DFT results

With rev-vdW-DF2, we obtain for a (110) film of Ti2NbRu3 (about 9 Å thick ({110} on the underlying cubic axes)) a work function φ of 4.79 eV.
Calculations on a TiNb2Ru3(110) slab in P4/mmm (10.7 Å film) with r²SCAN yield a work function φ of 4.43 eV.